| Compound | Symmetry | System | Method | Seebeck coefficient (1e+18 cm⁻³ doping, 300 K) [μV K⁻¹] | Seebeck coefficient (1e+19 cm⁻³ doping, 300 K) [μV K⁻¹] | Seebeck coefficient (1e+20 cm⁻³ doping, 300 K) [μV K⁻¹] |
|---|---|---|---|---|---|---|
| tetragonal barium gallium aluminum selenide (BaGaAlSe4) | P4/nbm | CB electrons | HSE06 with spin–orbit coupling | -354 | -170 | -47 |